Computed values

ScHfAu₂Ga₂ (space group P6̄m2) was studied in r2SCAN, where its quadrupole coupling size (Hf) equals 614 MHz, its highest NQR line (Hf) equals 132 MHz, its field gradient Vzz (Ga) equals 7.17 ×10²¹ V/m², its field gradient's asymmetry (Ga) equals 0.00, its quadrupole coupling size (Ga) equals 29.7 MHz and its highest NQR line (Ga) equals 14.8 MHz.
VF3 (space group I41/a) was studied in r2SCAN+U, where its magnetisation equals 0.33 T.